Simulation summary

When ordered Zn₀.₅Cd₀.₅Se₀.₂₅Te₀.₇₅ (Amm2, orthorhombic) is calculated with r²SCAN, the highest zone-centre vibration of the computed cell is 181.1 cm⁻¹.